First-principles data

When the (001) facet of C8H40N4O16P4 (P21/c) (top layer H (out of HO), then H, C (out of CH2O), 2 H, H (out of HN), a half-occupied layer of C, N (out of HN), 2 H, H2O (out of CH2O), O, O (out of HO) and O) is calculated with r²SCAN+rVV10, the outer atoms move out from slab middle (H) is -0.02 Å. When a self-trapped hole in Ca2LaNbO6 (R3) is calculated with DFT-r2SCAN, the trapping energy is 0.74 eV, the level above valence band is 2.01 eV and the distortion energy is 1.27 eV. We ran r²SCAN+rVV10 with HSE06 band edges on a N substitutional on S in niobium trisulfide-I (site 2i at 0.04 0.13 0.84, in the growth that favours it most) and found that its formation energy with Fermi level at valence band top (charge +1) is 1.43 eV, its formation energy with Fermi level at valence band top (charge 0) is 1.93 eV and its formation energy with Fermi level at valence band top (charge -1) is 2.85 eV. We ran DFT-r2SCAN on the Ge–vacancy pair in cubic diamond (carbon) and found that its binding energy (positive if they attract) (Ge_C(0) + v_C(+1) → Ge_C–v_C(+1)) is 5.59 eV, its binding energy (positive if they attract) (Ge_C(0) + v_C(0) → Ge_C–v_C(0)) is 5.78 eV, its binding energy (positive if they attract) (Ge_C(0) + v_C(-1) → Ge_C–v_C(-1)) is 6.05 eV and its binding energy (positive if they attract) (Ge_C(0) + v_C(-2) → Ge_C–v_C(-2)) is 7.89 eV.